Computed values

Si replacing Hf in the Ti3AlC(001)/m-HfO2(001)/Ti3AlC(001) MIM stack, 2.9 Å from the electrode's outer plane at interface 1, at a site bonded to 6 O, 7.5×10¹³ per cm²; PBEsol (remark: one site in one model; another form of the defect shifts it differently; the oxide holds a little charge at the Fermi level; only its sign was checked against measurements); change in the barrier to electrons at the gate electrode (positive when the effective work function goes up) 0.02 eV
La_Zr defect in an MIM stack of orthorhombic Hf0.5Zr0.5O2 between TiN(111) electrodes with an excess of 5.6 O/nm², 2.9 Å from the electrode's outer plane at interface 2, at a site bonded to 6 O, 6.3×10¹³ per cm²; r2SCAN (remark: one site in one model; the oxide holds a little charge at the Fermi level; only its sign was checked against measurements); change in the barrier to electrons at the gate electrode (positive when the effective work function goes up) 0.14 eV
Mg on Hf's site in a stack of monoclinic HfO2(010) between TiN(001) electrodes with 3.7 more O per nm², 3.2 Å from the electrode's outer plane at interface 1, in the monoclinic HfO2, at a site bonded to 6 O, 9.4×10¹³ per cm²; PBEsol (remark: one site in one model; only its sign was checked against measurements); change in the barrier to electrons at the gate electrode (positive when the effective work function goes up) 0.18 eV
oxygen vacancy in a metal-insulator-metal structure with amorphous Al2O3 and Ru(0001) electrodes, 3.6 Å from the electrode's outer plane at interface 2, in the amorphous Al2O3, at a site bonded to 3 Al, 10.5×10¹³ per cm²; HSE06 (remark: one site in one model; run without spin; only its sign was checked against measurements); change in the barrier to electrons at the gate electrode (positive when the effective work function goes up) -0.01 eV